{"formula": "Cd₂TeS", "sg": "Pmc2₁", "xc": "G0W0@r²SCAN (with r²SCAN's spin-orbit coupling added)", "calculated least direct gap by G0W0 with spin-orbit coupling [eV]": 1.67, "calculated excess of the least direct gap over the band gap by G0W0 with spin-orbit coupling [eV]": 0.00}
{"formula": "Ag₄₀Au₁₅Al", "sg": "P1", "xc": "DFT (r2SCAN)", "volume [Å³/atom]": 17.3}
{"formula": "HgZn₃Te₄", "sg": "I-42m", "xc": "hybrid DFT (HSE06)", "calculated least direct gap [eV]": 1.56, "calculated band gap with spin-orbit coupling [eV]": 1.25}
{"formula": "Ag6ZnAl", "sg": "P-6m2", "xc": "DFT (r2SCAN)", "density [g/cm³]": 9.29, "energy above competing phases [meV/atom]": 31, "cohesive energy [eV/atom]": 2.81, "states at Fermi level [per eV per atom]": 0.29}
{"formula": "Cu₂InAlTe₄", "sg": "I-4", "case": "Ni(Cu) center", "xc": "the study of a defect (r²SCAN+rVV10, along one configuration coordinate)", "defect's Huang-Rhys factor": 7.6, "room-temperature width of the acceptor's emission band [eV]": 0.20}
{"formula": "CaNd₅Mg₃(10-10) surface", "sg": "P6₃/mcm", "xc": "RPBE", "adsorption energy of H by RPBE [eV]": -0.86, "adsorption energy of OH by RPBE [eV]": -2.29, "adsorption energy of H less that of OH by RPBE [eV]": 1.43}
{"formula": "chalcopyrite AgInS2", "sg": "I-42d", "case": "(101) surface, against: CdS", "xc": "r²SCAN+rVV10", "semilocal ionisation energy [eV]": 5.88, "semilocal electron affinity [eV]": 5.01}
{"formula": "Ti2Ta4Nb5", "sg": "P-1", "xc": "r²SCAN+rVV10", "shear modulus [GPa]": 44, "Young's modulus [GPa]": 122}
{"formula": "RhHf₇Ti₁₆O₄₈", "sg": "P1", "xc": "DFT (r2SCAN)", "formation energy [eV/atom]": -3.31}
{"formula": "Li₂Ti₃O₇", "sg": "P2₁/m", "xc": "DFT (r2SCAN)", "depth of the self-trapped electron's level [eV]": 1.20, "electron self-trapping energy [eV]": 0.43}
{"formula": "Ta₄MoFe(010) surface", "sg": "Cmmm", "xc": "DFT (r2SCAN)", "work function [eV]": 3.94}
{"formula": "Cs₃Bi₂I₆Br₃", "sg": "P-3m1", "xc": "r²SCAN+rVV10", "net magnetic moment [μB/atom]": 0.00}
{"formula": "Ba2Sn3O8", "sg": "C2/m", "xc": "the study of doping limits (r²SCAN, against HSE06's band edges)", "n-type doping limit below the conduction-band bottom [eV]": -0.51, "p-type doping limit above the valence-band top [eV]": 0.99}
{"formula": "Pr2WN4", "sg": "Fddd", "xc": "hybrid DFT (HSE06)", "remark": "4f levels left out", "calculated least direct gap [eV]": 2.33, "calculated band gap with spin-orbit coupling [eV]": 2.14}
{"formula": "CsZnP", "sg": "P4/nmm", "case": "neutral Zn vacancy, Zn-rich", "xc": "DFT (r2SCAN)", "formation energy [eV]": 1.87}
{"formula": "MgCdSi₂P₄", "sg": "I-42m", "xc": "DFT (r2SCAN)", "formation energy [eV/atom]": -0.32}